Within DFT-r2SCAN, amorphous indium tungsten zinc oxide (In:W:Zn = 3:1:2 in atomic ratio) with interstitial hydrogen (remark: a learned potential made the glass; the activation energy is too high, to judge by measurements on In-Ga-Zn oxides) is found to have a σ(E_m) for long-range migration from the deepest site, over samples, q = +1 of 0.16 eV.
Within HSE06 (relaxed in HSE06), a-In-Ga-O (In:Ga = 1:2) containing an H_i defect (remark: a learned potential made the glass; the activation energy is too high, to judge by measurements) is found to have a σ(E_m) for long-range migration from the deepest site, over samples, q = +1 of 0.17 eV.